Computed values

r2SCAN gives the (100) surface of HfSnO4 (Cmmm) an E<sub>vac</sub> − E<sub>VBM</sub> of 7.7 eV.